We ran PBEsol on rhombohedral ordered Ga0.875Al0.125N (R3m) and found that its formation energy is -0.7 eV per atom.
When cubic LiMgHgBi (F-43m) is calculated with HSE06 (remark: doubtful: the gap is so narrow that the bands may be crossed or inverted), the calculated band gap is 0.1 eV.
When rhombohedral Sr2PtAl (R3m) is calculated with PBEsol, the density of states within about 0.2 eV of the Fermi level is 0.827 states/eV per atom and the mean Fermi velocity is 4.082 10⁵ m/s.
We ran HSE06+D3(BJ) on trigonal HfSSe (P3m1) and found that its calculated smallest direct gap is 2.436 eV.
When trigonal Cs2PuCl6 (P-3m1) (+0.8% biaxial strain parallel to (11-20)) is calculated with PBE0, the largest spin moment on one atom is 4.239 μB.
When Mn3InC (Pm-3m) is calculated with PBEsol+DMFT, the largest lasting moment of a d shell in the paramagnet is 2.775 μB and the largest instantaneous moment of a d shell is 3.143 μB.
We ran HSE06 on tetragonal VAgAl2 (P4/mmm) and found that its formation energy is -0.2 eV per atom.
When zinc-blende ZnS (F-43m) (+3% uniaxial strain along [110], other dimensions held) is calculated with LDA, the energy relative to the unstrained cell is 6.701 meV/atom and the uniaxial stress, positive in tension is 4.212 GPa.